Compound  Space group  Method  E_vac − E_VBM [eV]
(100)-oriented Ga2AlRhO6 surface  P21/m, #11  r2SCAN meta-GGA  5.51